DFT results

Ca4PBiBr2 in P2/m by r2SCAN+SOC => E_f -1.7 eV/atom
CdHg2ZnTe4 in No. 6 by r2SCAN+SOC (remark: doubtful: it includes the strain energy of another functional's geometry) => E_f -0.4 eV/atom
MgGeAs2 in No. 33 by PBEsol => E_f -0.2 eV/atom
CuSi2P3 in No. 44 by HSE06 (remark: doubtful: it includes the strain energy of another functional's geometry) => E_f -0.3 eV/atom
Ac4N2Se3 in No. 12 by MACE-MPA-0 (machine-learned potential) (remark: doubtful: it relaxed to a cell whose proportions differ from the given one's by over 8%) => E_f -1.8 eV/atom
PoAlGaSe4 in No. 82 by r2SCAN+D4 => E_f -0.7 eV/atom
GeTe3 in No. 123 by SCAN => E_f 0.0 eV/atom
TiPt2S2Se4 in No. 156 by r2SCAN+rVV10 => E_f -0.8 eV/atom
Ti4C3N in No. 221 by rev-vdW-DF2 => E_f -1.3 eV/atom
Cd8S7Se in No. 156 by r2SCAN+rVV10 => E_f -0.8 eV/atom
LaAlCN2O2 in No. 156 by PBEsol => E_f -1.5 eV/atom
CsTaO3 in R-3 by MACE-MPA-0 (machine-learned potential) => E_f -2.7 eV/atom
Hf2NbV5S12 in P1 by PBEsol => E_f -1.0 eV/atom
PtZn2Al in No. 123 by PBEsol => E_f -0.4 eV/atom
Hf2TiS3Se3 in No. 156 by optPBE-vdW => E_f -1.5 eV/atom
RhPt3 in No. 221 by r2SCAN => E_f 0.0 eV/atom
MgAg4Sn in No. 216 by PBEsol => E_f -0.1 eV/atom
RuCoGa2 in No. 123 by r2SCAN+rVV10 => E_f -0.3 eV/atom
Zr2In in P63/mmc by MACE-MPA-0 (machine-learned potential) => E_f -0.3 eV/atom
CdHgZn2Te4 in No. 111 by r2SCAN+D3(BJ)+SOC => E_f -0.4 eV/atom
LiNO3 in No. 167 by MACE-MPA-0+D3(BJ) (machine-learned potential) => E_f -1.2 eV/atom; vs measured: formation enthalpy = -482.33 kJ/mol (298 K)
In3Al2P2As3 in R3m by OFR2 => E_f -0.4 eV/atom
CsVSSe2 in P-1 by MACE-MPA-0 (machine-learned potential) => E_f -0.9 eV/atom
Sr2SnO4 in No. 11 by PBEsol => E_f -2.3 eV/atom